Computed values

crystal & case & method & remark & result \\
\hline
bare (100) face of TiN & reaction MoO2(acac)2 → C10H13MoO6* + H* (by C-H scission, on the surface's metal atoms; MoO2(acac)2 = bis(acetylacetonato)dioxomolybdenum) at a full inhibitor layer of aniline (bound by aniline → C6H6N* + ½ H2; 4.5 per nm²), lateral cell area 1.78 nm², under 10 Pa of gas & transition-state theory on r2SCAN+rVV10 & not checked against measurements; from a constrained structure, not a true saddle; its electronic state is in doubt; the final products' energy is unknown; with estimated vibrations & log10 of the net rate per site in s⁻¹, ignoring competing reactions (150 °C) -39.0; log10 of the net rate per site in s⁻¹, ignoring competing reactions (250 °C) -32.6; log10 of the net rate per site in s⁻¹, ignoring competing reactions (350 °C) -28.3 \\
bare Ru(0001) & reaction SiH2(NEt2)2 → C8H21N2Si* + H* (by C-H scission; SiH2(NEt2)2 = bis(diethylamino)silane) at a full inhibitor layer of butanethiol (bound by BuSH → C4H9S* + ½ H2; 5.7 per nm²), less one molecule per cell,, 1.57 nm² cell & r2SCAN+rVV10 & not checked against measurements & reaction energy (from the separated reactants to the adsorbed products) -0.02 eV \\
methylated amorphous SiO2 (a model of SiOCH), with 2.8 Si-CH3 and 1.4 OH per nm² & reaction O-H* + Mn(iPr-amd)2 → O-Mn(iPr-amd)* + HiPr-amd (Mn(iPr-amd)2 = bis(N,N'-diisopropylacetamidinato)manganese) at a full inhibitor layer of (dimethylamino)trimethylsilane (bound by SiMe3(NMe2) + H* → SiC3H9* + C2H7N; 0.7 per nm²), 1.45 nm² cell, gas at 10 Pa & transition-state theory on optB88-vdW//r2SCAN+rVV10 & not checked against measurements; one patch of a glass that a learned potential made; the slab may have a lower form; with estimated vibrations & Arrhenius activation energy of desorption of the gaseous product (250 °C) 1.86 eV; log10 of the rate constant of desorption of the gaseous product in s⁻¹ (250 °C) 1.9 \\
Si(100)-(2×1):H with one H per dimer atom & reaction Si-H* + NiCp2 → Si-Ni(C5H5)* + CpH (NiCp2 = bis(cyclopentadienyl)nickel), in-plane cell area 1.18 nm² & optB88-vdW//r2SCAN+rVV10 & r2SCAN+rVV10 missed its lab check on barriers; a spin crossing wasn't calculated; its electronic state is in doubt & activation barrier (from the adsorbed state) 0.68 eV; transition-state energy (relative to the separated reactants) 0.04 eV \\
non-crystalline HfO$_2$ with an areal fluorine density of 6.7 atoms nm⁻² & tricarbonyl(trimethylenemethane)ruthenium adsorbed, in-plane cell area 1.19 nm² & transition-state theory on r2SCAN+rVV10 & not checked against measurements; one patch of a glass that a learned potential made; the slab has a lower form & Arrhenius activation energy of molecular desorption (250 °C) 0.97 eV; log10 of the prefactor of molecular desorption in s⁻¹ (250 °C) 17.7; log10 of the rate constant of molecular desorption in s⁻¹ (150 °C) 6.1; log10 of the rate constant of molecular desorption in s⁻¹ (250 °C) 8.4; log10 of the rate constant of molecular desorption in s⁻¹ (350 °C) 9.8; log10 of the rate constant of molecular desorption in s⁻¹ (450 °C) 10.9 \\
Cl-covered Si$_{0.5}$Ge$_{0.5}$(100)-(2×1) in which both atoms of every dimer carry one Cl each & reaction PH2(tBu) → PH(tBu)* + H* (PH2(tBu) = (tert-butyl)phosphine), lateral cell area 1.22 nm², under 10 Pa of gas & transition-state theory on HSE06-D3(BJ)//r2SCAN+rVV10 & r2SCAN+rVV10 missed its lab check on sticking probabilities; a lower, reacted state exists; one random arrangement of the alloy; the product can fall back, so it assumes a further step that takes 1 s; with estimated vibrations & log10 of the net rate per site in s⁻¹, ignoring competing reactions (150 °C) -15.5; log10 of the net rate per site in s⁻¹, ignoring competing reactions (250 °C) -15.0; log10 of the net rate per site in s⁻¹, ignoring competing reactions (350 °C) -14.7; log10 of the net rate per site in s⁻¹, ignoring competing reactions (450 °C) -14.5 \\
bare (110) face of NiAl & reaction Ru(dmbd)(CO)3 → C9H9O3Ru* + H* (by C-H scission; Ru(dmbd)(CO)3 = tricarbonyl(2,3-dimethylbutadiene)ruthenium), lateral cell area 0.92 nm², under 10 Pa of gas & transition-state theory on r2SCAN+rVV10 & this method missed its lab check on sticking probabilities; other bonds change too; the adsorbed molecule has a nearly broken bond; with estimated vibrations & log10 of the prefactor of the reaction from the adsorbed state in s⁻¹ (250 °C) 12.5; log10 of the rate constant of the reaction from the adsorbed state in s⁻¹ (250 °C) 2.9 \\
amorphous Al2O3 with 7.2 OH per nm² & reaction O-H* + Ru(acac)3 → O-Ru(acac)2* + Hacac (Ru(acac)3 = tris(acetylacetonato)ruthenium), 2.22 nm² cell & r2SCAN+rVV10 & one patch of a glass that a learned potential made; other bonds change too; the product isn't quite the equation's; the slab has a lower form & length of the new Ru-O bond in the product 2.00 Å \\
a-Si$_3$N$_4$ with 4.3 NH$_2$/nm² and 4.3 NH/nm² & HfCl4 adsorbed on a full inhibitor layer of pinacolborane (bound by HBpin + H* → BC6H12O2* + H2; 1.7 per nm²), less one molecule per cell,, lateral cell area 1.16 nm², under 10 Pa of gas & transition-state theory on r2SCAN+rVV10 & not checked against measurements; one patch of a glass that a learned potential made; the slab has a lower form; with estimated vibrations & log10 of the equilibrium fractional coverage by the intact molecule, ignoring reactions (250 °C) 0.0 \\
disordered RuO$_2$ layer on Ru(0001), with 3.8 OH per nm² (a model of ruthenium's native oxide) & reaction C5H7O2* + H2 → Hacac + H* at a full inhibitor layer of acetylacetone (enol) (bound by Hacac + OH* → C5H7O2* + H2O; 2.5 per nm²), lateral cell area 1.57 nm², under 10 Pa of gas & transition-state theory on r2SCAN+rVV10 & this method missed its lab check on layers' densities and losses; may be too slow, as its settled product isn't used; one patch of a glass that a learned potential made & log10 of the rate constant of desorption of the gaseous product in s⁻¹ (250 °C) 2.4; log10 of the reaction probability per collision (250 °C) -16.4 \\
native oxide of Co metal (wurtzite CoO(0001) model, 5.7 bridging OH groups per nm²) & tricarbonyl(trimethylenemethane)ruthenium adsorbed on a full inhibitor layer of (dimethylamino)trimethylsilane (bound by SiMe3(NMe2) + H* → SiC3H9* + C2H7N; 2.8 per nm²), lateral cell area 1.40 nm², under 10 Pa of gas & transition-state theory on r2SCAN+rVV10 & not checked against measurements; with estimated vibrations & log10 of the equilibrium fractional coverage by the intact molecule, ignoring reactions (250 °C) -10.8 \\
clean Mo(110) & reaction AlCl3 → AlCl3* (between the inhibitors) at a full inhibitor layer of butanethiol (bound by BuSH → C4H9S* + ½ H2; 5.9 per nm²), less one molecule per cell,, lateral cell area 1.54 nm², under 10 Pa of gas & transition-state theory on optB88-vdW//r2SCAN+rVV10 & not checked against measurements; from a constrained structure, not a true saddle; the top may be a constrained point on the way into the layer; with estimated vibrations & Arrhenius activation energy of the reaction from the adsorbed state (250 °C) 0.60 eV; log10 of the rate constant of the reaction from the adsorbed state in s⁻¹ (250 °C) 7.1; log10 of the reverse rate constant in s⁻¹ (250 °C) -4.2; log10 of the reaction probability per collision (250 °C) -4.3 \\
clean Co(0001) & MoCl5 adsorbed on a full inhibitor layer of trimethoxy(propyl)silane (bound by Si(nPr)(OMe)3 → SiC6H15O3* + ½ H2; 1.4 per nm²), lateral cell area 1.47 nm², under 10 Pa of gas & transition-state theory on r2SCAN+rVV10 & not checked against measurements; with estimated vibrations & log10 of the equilibrium fractional coverage by the intact molecule, ignoring reactions (400 °C) 0.0 \\
amorphous MoO3 with 4.1 OH per nm² (a model of molybdenum's native oxide) & reaction C2H3O2* + H2 → AcOH + H* at a full inhibitor layer of acetic acid (bound by AcOH + OH* → C2H3O2* + H2O; 4.1 per nm²), 1.46 nm² cell, gas at 10 Pa & transition-state theory on ωB97M-V//r2SCAN+rVV10 & r2SCAN+rVV10 missed its lab check on layers' densities and losses; an upper limit; from a constrained structure, not a true saddle; one patch of a glass that a learned potential made; the loss may only thin the layer; the reference surface relaxed to a lower form; with estimated vibrations & log10 of the net rate per site in s⁻¹, ignoring competing reactions (150 °C) -12.8; log10 of the net rate per site in s⁻¹, ignoring competing reactions (250 °C) -9.6; log10 of the net rate per site in s⁻¹, ignoring competing reactions (350 °C) -7.4; log10 of the net rate per site in s⁻¹, ignoring competing reactions (450 °C) -5.8 \\
H:Si(110) with one H per top Si atom vs a-SiO$_2$ (4.1 OH nm⁻²) & initial uptake of (cyclopentadienyl)tris(dimethylamido)hafnium with no inhibitor, partial pressure of the precursor: 10 Pa & transition-state theory on HSE06-D3(BJ)//r2SCAN+rVV10 (no better than guessing on published processes) & r2SCAN+rVV10 missed its lab check on sticking probabilities; first steps on ideal surfaces, not a film's selectivity; one patch of a glass that a learned potential made; the slab has a lower form; this approach missed its lab check on selectivity; uptake on H-terminated Si(110) may be too high & log10 of the uptake rate on H-terminated Si(110) over that on SiO2 (150 °C) -6.7; log10 of the uptake rate on H-terminated Si(110) over that on SiO2 (250 °C) -6.7; log10 of the uptake rate on H-terminated Si(110) over that on SiO2 (350 °C) -6.7 \\
clean Cu(111) & tricarbonyl(trimethylenemethane)ruthenium adsorbed on a full inhibitor layer of 1-hexene (bound by BuCHCH2 → C6H11* + ½ H2; 2.7 per nm²), in-plane cell area 1.48 nm² & rev-vdW-DF2//r2SCAN+rVV10 & not checked against measurements & molecular adsorption energy (negative if bound) -0.63 eV \\